Computed values

compound & system & functional & remark & barrier height ΔE‡ referenced to the adsorbed reactant state [eV] & transition-state energy relative to the separated reactants [eV] & Ea,rev (from adsorbed products) [eV] & overall barrier for reaction and desorption, taken as the largest uphill energy difference from any earlier to any later state [eV] \\
\hline
amorphous SiO2 with 4.1 OH per nm² & reaction O-H* + SiMe2Cl2 → O-SiMe2Cl* + HCl (first ligand exchange), 1.45 nm² cell & RPBE//r2SCAN+rVV10 & r2SCAN+rVV10 missed its lab check on barriers; one patch of a glass that a learned potential made & 1.27 & 1.38 & 1.29 & 1.38 \\